Calculations on an N atom (bonded to 1 Al at 1.86 Å and 3 Ga at 1.96 to 1.99 Å; 2.4 Å from the defect's centre; 4.1 Å into the Al0.25Ga0.75N from the interface at the N face (000-1) of GaN) at interstitial H (charge -1; 5.4 Å into the Al0.25Ga0.75N from the interface at the N face (000-1) of GaN) in a stack of pseudomorphic Al0.25Ga0.75N on GaN(0001) with hybrid DFT (HSE06) (remark: one small model of the interface; the alloy is an ordered stand-in) yield a nitrogen partial atomic charge (IAO scheme, ground state) of -0.91 e. Calculations on scandium-doped AlN, hexagonal BN-like polymorph with planarity enforced, 27.1% cation-site doping (stress-free, one quasi-random Al35Sc13N48 cell) with DFT (r2SCAN) yield an a-axis lattice constant of 3.408 Å and a unit-cell parameter c of 4.260 Å. With ωB97M(2)//PBE0-D3(BJ), we obtain for the gas-phase reaction ZnEtCl → ZnCl + Et (remark: the same calculation in ωB97M-V missed its lab check) a bond dissociation enthalpy (BDE) at 298 K of 294.6 kJ/mol. Calculations on the reaction [C5H7O2]* + Ru(EtCp)2 → EtCp* + [C5H7O2]Ru(EtCp)* (Ru(EtCp)2 = bis(ethylcyclopentadienyl)ruthenium) at a full inhibitor layer of acetylacetone (enol) (bound by Hacac + OH* → C5H7O2* + H2O; 2.8 per nm²) on Cu2O(100) with 5.6 bridging OH per nm² (a model of copper's native oxide) (1.43 nm² cell, gas at 10 Pa) with transition-state theory on r²SCAN+rVV10 (remark: not checked against measurements; from a constrained structure, not a true saddle; the constraint may raise the top; the product can fall back, so it assumes a further step that takes 1 s; with estimated vibrations) yield a log₁₀ of the net reaction rate per surface site (s⁻¹) at 150 °C, side reactions ignored of -35.0, a log₁₀ of the net reaction rate per surface site (s⁻¹) at 250 °C, side reactions ignored of -30.9 and a log₁₀ of the net reaction rate per surface site (s⁻¹) at 350 °C, side reactions ignored of -28.1. Calculations on intact adsorbed MoOCl4 on clean NiSi(010) slab (Miller indices referred to the Pnma cell with b shortest) (coverage 0.89 per nm²) with r²SCAN on r²SCAN+rVV10 geometries (remark: the thin slab distorts; the surface is metastable, as it has a lower form; at best metastable, as a reacted form is lower) yield a post-adsorption work function φ of 5.53 eV. With r²SCAN on HSE06 geometries, we obtain for the V_O defect in alpha-quartz silicon(IV) oxide (charge +1, spin 1/2, about C1 symmetry, nucleus: Si with 3 O at 1.62 Å, with the most spin) (remark: this charge is never the stable one) a spin-up minus spin-down electron count in the atom's Voronoi cell of 0.720 electrons. With B2GP-PLYP-D3(BJ)//ωB97X-D3(BJ), we obtain for gaseous MoOI2⁻ (doublet, anion of: diiodooxomolybdenum) an electronic energy of the S = 3/2 state relative to the S = 1/2 state of 0.28 eV. Calculations on an isolated system of one neutral nickel atom and one neutral bismuth atom (lowest electronic state found, relative to the separate atoms) with scalar-relativistic CCSD(T) (remark: not checked against measurements) yield an energy relative to the separated atoms at R = 0.8 Å of 505.2 eV and an energy relative to the separated atoms at R = 0.9 Å of 312.7 eV. With r²SCAN+rVV10, we obtain for the reaction HfCl4 → HfCl3* + Cl* at a full inhibitor layer of 1-octanethiol (bound by OctSH → C8H17S* + ½ H2; 6.1 per nm²) on pristine Cu(111) (1.48 nm² cell) (remark: not checked against measurements; from a constrained structure, not a true saddle; the inhibitors move aside, over an unknown barrier) an apparent barrier (transition state vs. separated reactants) of 2.99 eV, a barrier height measured from the adsorbed state of 3.28 eV and a transition-state energy difference between the inhibited and uninhibited surfaces (inhibited − uninhibited, each at its best site) of 4.10 eV. With r²SCAN with semicore states, we obtain for an O atom (bonded to 2 In and 2 Zn at 1.98 to 2.20 Å) in amorphous ternary oxide containing indium and zinc in a mole ratio of 1 to 3 (defect-free, quenched sample 2) (remark: such values missed their lab check; a learned potential made the glass) a ¹⁷O C_Q of 1.34 MHz. Calculations on wurtzite GaN with Be on 25% of the cation sites and Si on 25% of the cation sites (stress-free, one quasi-random Ga24Be12Si12N48 cell) with r²SCAN+rVV10 yield a cell volume normalised by the number of cation sites of 19.66 Å^3, a lattice parameter ratio c/a of 1.626 and an internal parameter u averaged over the cell of 0.3763. With ωB97M-V/SMD//B3LYP-D4, we obtain for the first transition state in the aqueous cleavage of the Si-N bond of Si(NHSiH3)2F-NHSiH3 (a cluster model of silicon nitride) by HF with acetic acid (3 further explicit waters, etchant at 1 mol/L, its parts already together, associative path; at this point: Si-F forms) a Si-N Wiberg bond order (bond to the leaving group) of 0.73, an IAO partial charge of the central Si of 1.82 e, a leaving-nitrogen IAO charge of -1.17 e and a forming-bond Si–F Wiberg index of 0.13. Calculations on the reaction Mo(NH3)F3* → Mo(NH2)F3* + H* on Mo/N-terminated β-Mo2N(001) with harmonic transition-state theory on optB88-vdW//rev-vdW-DF2 (remark: the same calculation in rev-vdW-DF2 missed its lab check on barriers) yield a log10 kf(200 °C) in s⁻¹ of 5.8, a log10 kf(300 °C) in s⁻¹ of 6.8, a log10 kf(400 °C) in s⁻¹ of 7.5 and a log10(k_rev/s⁻¹) at 300 °C, per site at unit coverages of -1.6. With optB88-vdW//rev-vdW-DF2, we obtain for c-CCH(O)CH2CH2CHCH/Ru(10-11) (remark: the same calculation in rev-vdW-DF2 missed its lab check) a formation energy w.r.t. H2O(g) + CH4(g) + H2(g) of 4.53 eV. Calculations on a free-standing (110) film of 5 cation layers cut from tetragonal (P42/nmc) Hf0.5Zr0.5O2 (indexed on a 3.6 × 3.6 × 5.2 Å cell, Hf and Zr in alternate planes, bare) with r²SCAN+rVV10 (remark: not checked against measurements; the film left that phase as it relaxed, and what it became depends on the search; the k-mesh can miss a band edge) yield a depth of the valence band maximum below the higher of the two surface vacuum levels of 7.46 eV, an ionization energy of the surface with the lower vacuum level of 7.38 eV, an electron affinity χ on the side with the higher vacuum level of 3.41 eV, a lower-vacuum-level-side electron affinity of 3.33 eV and a theoretical energy band gap (counting any surface states) of 4.05 eV. With optB88-vdW//rev-vdW-DF2, we obtain for Ni(CH3N(CH3)CH2C(CH3)O)(dmap) adsorbed on Ni-terminated δ-Ni2Si(100) (axes b < a < c) (dmap: 1-dimethylamino-2-propoxide) (remark: the same calculation in rev-vdW-DF2 missed its lab check) a formation energy with Ni(s), CH4(g), H2O(g), NH3(g) and H2(g) as reference species of 6.53 eV.